DFT results

Within HSE06 on r2SCAN+rVV10 geometries, an isolated slab with 3 metal-atom layers built from bulk ferroelectric Pca21 HfO₂ in the (001) orientation (polar c axis, OH⁻ groups added to the positive face and H⁺ ions to the negative face, 1 of each per 26 Å² surface cell) (remark: not checked against measurements; the bare film is only metastable; sensitive to the arrangement of H) is found to have a change in ionization potential relative to the bare film (from the bulk VBM, averaged over both surfaces) of -0.58 eV.
the reaction cyclo[CH2CHCHCHCHCH]* → C6H6* + H* on Al/Ru-terminated RuAl(110) was studied in harmonic transition-state theory on rev-vdW-DF2 (remark: this method missed its lab check on barriers), where its decadic logarithm of the forward rate coefficient in s⁻¹ at 200 °C equals 8.2, its decadic logarithm of the forward rate coefficient in s⁻¹ at 300 °C equals 9.1, its decadic logarithm of the forward rate coefficient in s⁻¹ at 400 °C equals 9.8 and its lg(k_rev/s⁻¹) at 300 °C, site-normalised, unit coverages equals 3.8.